Calculations on the recoil ejection of Mo from the surface of clean Mo(211) surface (kick along the outward normal to the Mo atom, which has 12 Mo-Mo bonds to the surface and lies 1.05 Å below the highest atom, 0.97 nm² cell at 0 K) with RPBE on r2SCAN geometries (remark: the same calculation in r2SCAN missed its lab check on differences between elements' cohesive energies) yield a ΔE for removal of neutral Mo to infinity (all atoms frozen) of 7.93 eV.

Calculations on the recoil ejection of Ge from the surface of initially bare Ge(100), with buckled dimers (p(2×2)), then modified (added O: 1.6 per nm²) (kick along the outward normal to the Ge atom, which has 3 Ge-Ge and 2 Ge-O bonds to the surface and lies 0.82 Å below the highest atom, 1.28 nm² cell at 0 K) with PBEsol on r2SCAN geometries (remark: the same calculation in r2SCAN missed its lab check on differences between elements' cohesive energies) yield a ΔE for removal of neutral Ge to infinity (all atoms frozen) of 7.86 eV.